DFT results

compound, symmetry, functional, result
Tl3Br2Cl, "Immm, orthorhombic", r2SCAN+rVV10, nearest neighbours (Tl–Cl) 3.18 Å; nearest neighbours (Tl–Br) 3.27 Å
RuLaPF, "P4/nmm, tetragonal", DFT (r2SCAN), nearest neighbours (Ru–P) 2.34 Å; nearest neighbours (La–F) 2.58 Å
SrAsP2, "C2/m, monoclinic", DFT (r2SCAN), nearest neighbours (P–P) 2.23 Å; nearest neighbours (As–P) 2.33 Å; nearest neighbours (Sr–P) 3.06 Å
SnSr3H2, "Cmcm, orthorhombic", r2SCAN+rVV10, nearest neighbours (Sr–H) 2.40 Å; nearest neighbours (Sr–Sn) 3.50 Å
Zr2IrAl3, P63/mmc, DFT (r2SCAN), nearest neighbours (Ir–Al) 2.60 Å; nearest neighbours (Zr–Al) 3.04 Å
Al2Na2Se3S, "C2, monoclinic", r2SCAN+rVV10, nearest neighbours (Al–S) 2.25 Å; nearest neighbours (Al–Se) 2.38 Å; nearest neighbours (Na–S) 2.77 Å
CuZnI3, P-1, r2SCAN+rVV10, nearest neighbours (Cu–Cu) 2.53 Å; nearest neighbours (Cu–I) 2.60 Å; nearest neighbours (Zn–I) 2.63 Å
Nb3Ta2B6, "Cmmm, orthorhombic", DFT (r2SCAN), nearest neighbours (B–B) 1.81 Å; nearest neighbours (Nb–B) 2.37 Å; nearest neighbours (Ta–B) 2.40 Å
TiZnCdO4, "Cmcm, orthorhombic", DFT (r2SCAN), nearest neighbours (Ti–O) 1.81 Å; nearest neighbours (Zn–O) 1.91 Å; nearest neighbours (Cd–O) 2.29 Å
Ga5Pd4Ca2, "Fmmm, orthorhombic", DFT (r2SCAN), nearest neighbours (Pd–Ga) 2.54 Å; nearest neighbours (Ca–Pd) 3.09 Å
Al4La3, "Immm, orthorhombic", DFT (r2SCAN), nearest neighbours (Al–Al) 2.57 Å; nearest neighbours (La–Al) 3.28 Å
Ga2AgSc3, "P-3m1, trigonal", DFT (r2SCAN), nearest neighbours (Sc–Ga) 2.85 Å; nearest neighbours (Sc–Ag) 2.88 Å
SnIr4La2Ge3, "P-4m2, tetragonal", DFT (r2SCAN), nearest neighbours (Ir–Ge) 2.45 Å; nearest neighbours (Ir–Sn) 2.61 Å; nearest neighbours (La–Ir) 3.26 Å
UY2Ca3N6, "C2/m, monoclinic", DFT (r2SCAN), nearest neighbours (U–N) 2.21 Å; nearest neighbours (Y–N) 2.42 Å; nearest neighbours (Ca–N) 2.50 Å
Pu2O5, "C2/c, monoclinic", DFT (r2SCAN), nearest neighbours (Pu–O) 1.84 Å
Ag2SnSe2, R-3m, DFT (r2SCAN), nearest neighbours (Ag–Se) 2.72 Å; nearest neighbours (Sn–Se) 3.00 Å
Ga8Ir3Tb3, "Immm, orthorhombic", DFT (r2SCAN), nearest neighbours (Ga–Ga) 2.54 Å; nearest neighbours (Ir–Ga) 2.54 Å; nearest neighbours (Tb–Ir) 2.96 Å; nearest neighbours (Tb–Ga) 3.02 Å
Mn3Nb2Hf, "P4/mmm, tetragonal", DFT (r2SCAN), nearest neighbours (Nb–Mn) 2.62 Å; nearest neighbours (Hf–Mn) 2.72 Å
Zn2Pt4Ti3, "C2/m, monoclinic", DFT (r2SCAN), nearest neighbours (Ti–Pt) 2.58 Å; nearest neighbours (Pt–Zn) 2.59 Å
PuTl4O5, "I4/m, tetragonal", DFT (r2SCAN), nearest neighbours (Pu–O) 2.01 Å; nearest neighbours (Tl–O) 2.55 Å
TlInMo2O8, Pnma, DFT (r2SCAN), nearest neighbours (Mo–O) 1.72 Å; nearest neighbours (In–O) 2.13 Å; nearest neighbours (Tl–O) 2.63 Å
PbAgNaF6, "P4_2nm, tetragonal", DFT (r2SCAN), nearest neighbours (Pb–F) 2.09 Å; nearest neighbours (Na–F) 2.26 Å; nearest neighbours (Ag–F) 2.34 Å
Li3MnBr6, P21/c, r2SCAN+U+rVV10, nearest neighbours (Mn–Br) 2.47 Å; nearest neighbours (Li–Br) 2.56 Å
YbNaCl4, "P2/c, monoclinic", r2SCAN+rVV10, nearest neighbours (Yb–Cl) 2.52 Å; nearest neighbours (Na–Cl) 2.72 Å